{"formula": "a-InGaZnO4 with OH coverage of 6.9 nm⁻²", "case": "surface In atom (bonded to 5 O, and to Cl of the adsorbate; 1.2 Å below the adsorbate-free surface's top heavy atom) beside intact adsorbed TaCl5, coverage 0.86 per nm²", "xc": "PBEsol ΔSCF on r²SCAN+rVV10 geometries", "remark": "its lab check passed, but had no case like this; one small patch, and a learned potential made the glass; the surface is metastable, as it has a lower form; at best metastable, as a reacted form is lower; a bond of the surface opens", "In 3d5/2 CLS relative to the substrate component [eV]": 0.45}